Simulation summary

We ran r²SCAN on orthorhombic O5Po2Rb2 (No. 32) (remark: no self-trapped carrier was found) and found that its EST (electron) is 0.00 eV.